When NaAlS2 (P41212) is calculated with DFT (r2SCAN), the mean atomic volume is 22 Å³/atom.